DFT results

amorphous InGaZnO4 of low density (5.53 g/cm³), In atom (with a share of the trapped electrons; neighbours O at 2.11 and 2.26 Å; nearest metal Ga at 2.91 Å; 2.31 Å from the defect) at an O vacancy holding one H (charge -1; as H on metal; the missing O was bonded to 1 In, 1 Ga and 2 Zn; nearest metals Zn at 1.9 Å, Ga at 1.9 Å, In at 2.3 Å, Zn at 2.4 Å and Ga at 3.5 Å)
functional: LAK on r²SCAN geometries
remark: such values missed their lab check, which had only other elements; a learned potential made the glass; it may ionize in a larger cell; metals trap two of the electrons, and in HSE06 such forms are almost never as stable as charge +1; the sign means little, as η is near 1
quadrupole coupling C_Q of ¹¹⁵In: -427 MHz
field-gradient asymmetry η: 0.88

amorphous In-Ga-Zn oxide (In:Ga:Zn = 4:1:1), In atom (bonded to 6 O at 2.16 to 2.32 Å), defect-free, quenched sample 4
functional: HSE06 on r²SCAN geometries
remark: such values missed their lab check, which had only other elements; a learned potential made the glass
quadrupole coupling C_Q of ¹¹⁵In: -181 MHz